MnFeTe2 (P-3m1), +0.5% biaxial strain in the (0001) plane by PBE -> net magnetic moment μ 1.18 μ_B/atom
Sr2FeNbO6 (strontium iron niobate) (P4/mmm, #123), +4.5% (110) biaxial strain by r2SCAN -> net magnetic moment μ 0.47 μ_B/atom
MnNi4Zn3O8 (C2/m, #12) by PBE+U -> net magnetic moment μ 0.31 μ_B/atom
Lu5Ni19B6 (P6/mmm, #191) by PBE -> net magnetic moment μ 0.00 μ_B/atom
Sr2TiMnO6 (P4/mmm, #123), pressurized to 8 GPa by PBE (remark: not the ground state) -> net magnetic moment μ 0.30 μ_B/atom
Rb3NiO3 (P21/c, #14) by r2SCAN -> net magnetic moment μ 0.00 μ_B/atom
FeNbSe4 (P2/m, #10), pressurized to 1 GPa by rev-vdW-DF2 -> net magnetic moment μ 0.12 μ_B/atom
BaCaVO4 (I4mm, #107), -3% (100) biaxial strain by PBE -> net magnetic moment μ 0.12 μ_B/atom
Tl2CrI6O18 (R-3, #148) by r2SCAN -> net magnetic moment μ 0.07 μ_B/atom
CoAgCu4 (Pm, #6) by LDA -> net magnetic moment μ 0.22 μ_B/atom
SmMn2Si2 (I4/mmm, #139) by PBEsol+U -> net magnetic moment μ 1.85 μ_B/atom
TlMnF3 (Pm-3m), +1.5% uniaxial strain along [001] by r2SCAN -> net magnetic moment μ 0.00 μ_B/atom